Computed values

amorphous InGaZnO$_{4}$ (a-InGaZnO$_{4}$), Zn atom (bonded to 6 O; 2.58 Å from the defect) at interstitial H (charge +1; as a hydroxyl; nearest metals Zn at 2.3 Å, Zn at 2.3 Å, Zn at 2.6 Å, Zn at 2.6 Å and In at 2.8 Å)
functional: HSE06 on r2SCAN geometries
remark: such values missed their lab check; a learned potential made the glass
⁶⁷Zn quadrupole coupling C_Q (eQV_zz/h): -23.1 MHz